Computed values

Q: What does r²SCAN (CP2K, on a learned potential's structure, mesh ang: 28, transmission mesh ang: 130) give for the Cu Σ3(111) CSL boundary with C solute in interstitial void no. 3 (2-fold simulation cell)?
A: The resistance-area product is 0.612 fΩ m².